Calculated properties

Within r2SCAN with spin–orbit coupling, electrons in the conduction band of Ba3P14 (P21/c, #14) is found to have a Seebeck coefficient at 300 K (doping 1e+18 per cm³) of -560 μV/K, a Seebeck coefficient at 300 K (doping 1e+19 per cm³) of -366 μV/K, a Seebeck coefficient at 300 K (doping 1e+20 per cm³) of -201 μV/K and a Seebeck coefficient at 300 K (doping 1e+21 per cm³) of -67 μV/K. Positive charge carriers (holes) in SrAg2SiSe2S2 (C2, #5) was studied in HSE06 with spin–orbit coupling, where its Seebeck coefficient at 300 K (doping 1e+18 per cm³) equals 375 μV/K, its Seebeck coefficient at 300 K (doping 1e+19 per cm³) equals 187 μV/K and its Seebeck coefficient at 300 K (doping 1e+20 per cm³) equals 57 μV/K. Within r2SCAN with spin–orbit coupling, positive charge carriers (holes) in CoSb2-type rhodium diphosphide (remark: The undoped crystal's own electrons and holes change the coefficient by 10 μV/K or more up to 10¹⁹ per cm³ at 600 K and up to 10¹⁹ at 900 K, and the second set's often at heavier doping and lower temperature too. Those values hang on the gap, and on giving electrons and holes the same relaxation time. r2SCAN usually makes a gap too narrow. HSE06 gives these bands a gap of 0.81 eV) is found to have a Seebeck coefficient at 300 K (doping 1e+18 per cm³) of 549 μV/K, a Seebeck coefficient at 300 K (doping 1e+19 per cm³) of 353 μV/K, a Seebeck coefficient at 300 K (doping 1e+20 per cm³) of 170 μV/K and a Seebeck coefficient at 300 K (doping 1e+21 per cm³) of 46 μV/K. Within r2SCAN with spin–orbit coupling, holes in Bi2Te3 (Fmm2) (remark: The undoped crystal's own electrons and holes change the coefficient by 10 μV/K or more up to 10¹⁹ per cm³ at 300 K, up to 10²⁰ at 600 K and up to 10²⁰ at 900 K, and the second set's often at heavier doping and lower temperature too. Those values, of which some even have their sign reversed, hang on the gap, and on giving electrons and holes the same relaxation time. r2SCAN usually makes a gap too narrow. HSE06 gives these bands a gap of 0.18 eV) is found to have a Seebeck coefficient at 300 K (doping 1e+18 per cm³) of 40 μV/K, a Seebeck coefficient at 300 K (doping 1e+19 per cm³) of 330 μV/K, a Seebeck coefficient at 300 K (doping 1e+20 per cm³) of 178 μV/K and a Seebeck coefficient at 300 K (doping 1e+21 per cm³) of 47 μV/K. Within HSE06 with spin–orbit coupling, positive charge carriers (holes) in Bi2Sb2S3 (R-3m, #166) is found to have a Seebeck coefficient at 300 K (doping 1e+18 per cm³) of 384 μV/K, a Seebeck coefficient at 300 K (doping 1e+19 per cm³) of 240 μV/K, a Seebeck coefficient at 300 K (doping 1e+20 per cm³) of 102 μV/K and a Seebeck coefficient at 300 K (doping 1e+21 per cm³) of 20 μV/K. Within HSE06 with spin–orbit coupling, electrons in the conduction band of barium tellurate (P21/c, #14) is found to have a Seebeck coefficient at 300 K (doping 1e+18 per cm³) of -420 μV/K, a Seebeck coefficient at 300 K (doping 1e+19 per cm³) of -228 μV/K, a Seebeck coefficient at 300 K (doping 1e+20 per cm³) of -79 μV/K and a Seebeck coefficient at 300 K (doping 1e+21 per cm³) of -18 μV/K. Electrons in the conduction band of AgZnGaSe3 (Cm, #8) was studied in HSE06 with spin–orbit coupling, where its Seebeck coefficient at 300 K (doping 1e+18 per cm³) equals -232 μV/K, its Seebeck coefficient at 300 K (doping 1e+19 per cm³) equals -82 μV/K and its Seebeck coefficient at 300 K (doping 1e+20 per cm³) equals -23 μV/K. Within HSE06 with spin–orbit coupling, holes in K3NaP2O6F2 (P-3m1) is found to have a Seebeck coefficient at 300 K (doping 1e+18 per cm³) of 660 μV/K, a Seebeck coefficient at 300 K (doping 1e+19 per cm³) of 462 μV/K, a Seebeck coefficient at 300 K (doping 1e+20 per cm³) of 265 μV/K and a Seebeck coefficient at 300 K (doping 1e+21 per cm³) of 99 μV/K. Holes in AgIr(SO4)2 (C2/m) was studied in HSE06 with spin–orbit coupling, where its Seebeck coefficient at 300 K (doping 1e+18 per cm³) equals 734 μV/K, its Seebeck coefficient at 300 K (doping 1e+19 per cm³) equals 536 μV/K, its Seebeck coefficient at 300 K (doping 1e+20 per cm³) equals 338 μV/K and its Seebeck coefficient at 300 K (doping 1e+21 per cm³) equals 142 μV/K. Within r2SCAN with spin–orbit coupling, holes in Mg2HgSe3 (Cc) is found to have a Seebeck coefficient at 300 K (doping 1e+18 per cm³) of 564 μV/K, a Seebeck coefficient at 300 K (doping 1e+19 per cm³) of 369 μV/K, a Seebeck coefficient at 300 K (doping 1e+20 per cm³) of 195 μV/K and a Seebeck coefficient at 300 K (doping 1e+21 per cm³) of 64 μV/K. Within r2SCAN with spin–orbit coupling, positive charge carriers (holes) in BaTe3O8 (C2/c, #15) is found to have a Seebeck coefficient at 300 K (doping 1e+18 per cm³) of 673 μV/K, a Seebeck coefficient at 300 K (doping 1e+19 per cm³) of 475 μV/K, a Seebeck coefficient at 300 K (doping 1e+20 per cm³) of 281 μV/K and a Seebeck coefficient at 300 K (doping 1e+21 per cm³) of 108 μV/K. Within HSE06 with spin–orbit coupling, positive charge carriers (holes) in LaPdScSe3 (P21/m, #11) is found to have a Seebeck coefficient at 300 K (doping 1e+18 per cm³) of 374 μV/K, a Seebeck coefficient at 300 K (doping 1e+19 per cm³) of 241 μV/K, a Seebeck coefficient at 300 K (doping 1e+20 per cm³) of 94 μV/K and a Seebeck coefficient at 300 K (doping 1e+21 per cm³) of 2 μV/K. Within r2SCAN with spin–orbit coupling, positive charge carriers (holes) in CuGaTeSe (I212121, #24) (remark: The undoped crystal's own electrons and holes change the coefficient by 10 μV/K or more up to 10¹⁸ per cm³ at 600 K and up to 10¹⁹ at 900 K, and the second set's often at heavier doping and lower temperature too. Those values, of which some even have their sign reversed, hang on the gap, and on giving electrons and holes the same relaxation time. r2SCAN usually makes a gap too narrow. HSE06 gives these bands a gap of 1.09 eV) is found to have a Seebeck coefficient at 300 K (doping 1e+18 per cm³) of 458 μV/K, a Seebeck coefficient at 300 K (doping 1e+19 per cm³) of 269 μV/K, a Seebeck coefficient at 300 K (doping 1e+20 per cm³) of 114 μV/K and a Seebeck coefficient at 300 K (doping 1e+21 per cm³) of 48 μV/K. Within HSE06 with spin–orbit coupling, electrons in the conduction band of NaSnP (P63mc, #186) is found to have a Seebeck coefficient at 300 K (doping 1e+18 per cm³) of -476 μV/K, a Seebeck coefficient at 300 K (doping 1e+19 per cm³) of -284 μV/K, a Seebeck coefficient at 300 K (doping 1e+20 per cm³) of -123 μV/K and a Seebeck coefficient at 300 K (doping 1e+21 per cm³) of -32 μV/K. Electrons in the conduction band of CdInSbSe (R3m, #160) was studied in HSE06 with spin–orbit coupling, where its Seebeck coefficient at 300 K (doping 1e+18 per cm³) equals -150 μV/K and its Seebeck coefficient at 300 K (doping 1e+19 per cm³) equals -54 μV/K. Positive charge carriers (holes) in Hf3ZrO8 (P1, #1) was studied in HSE06 with spin–orbit coupling, where its Seebeck coefficient at 300 K (doping 1e+18 per cm³) equals 625 μV/K, its Seebeck coefficient at 300 K (doping 1e+19 per cm³) equals 428 μV/K, its Seebeck coefficient at 300 K (doping 1e+20 per cm³) equals 242 μV/K and its Seebeck coefficient at 300 K (doping 1e+21 per cm³) equals 113 μV/K.